[derived from AMSET without the carriers' screening of phonons (r²SCAN's bands fitted to HSE06's, with spin-orbit coupling), and from the phonons' Boltzmann equation (r²SCAN+rVV10)] MgSb4Te7 (space group P-3m1): maximum p-type thermoelectric figure of merit at 900 K (κL scaled from 300 K) = 0.495
[r2SCAN] Cu2InGaSe4 (space group I-42m): volume per atom = 23.1 A^3/atom
[HSE06] Ba₃Si₂As₄ (space group #15): theoretical electronic band gap = 1.33 eV
[r2SCAN] orthorhombic La2CoO4 (space group Cmce), (100) surface: ionisation energy = 3.93 eV
[r2SCAN] double perovskite ZrMgLa₂O₆: clamped-ion permittivity ε∞ computed with the r2SCAN functional = 4.40
[r2SCAN] Y-Sc-Ni compound YScNi (space group #11): K0 = 72 GPa
[r²SCAN, from the Fermi surface] KNb4O4F2 (space group P4/mmm): directionally averaged Drude plasma energy = 3.06 eV
[r2SCAN] In₃GaSb₄ (indium gallium antimonide) (space group #121): theoretical Kane energy parameter of the lowest vertical band-to-band transition = 16.55 eV
[Meep, on r²SCAN] Heusler InPd₂Sc (space group #225): wire-grid polarizer extinction ratio at 365 nm = 29.9 dB, pass-axis transmittance of the wire grid at 365 nm = 65 %
[Meep, on r²SCAN with the gap of HSE06] AlCuSeS (space group #24): wire-grid polarizer extinction ratio at 193 nm = 32.9 dB, pass-axis transmittance of the wire grid at 193 nm = 24 %
[perturbation theory (r²SCAN)] ZnLiPS₄ (space group #82): ε∞ (AMSET input) = 4.6
[r2SCAN] Tb-Dy-Pd compound TbDy₂Pd (space group #62), (021) surface plane: work function Φ = 3.23 eV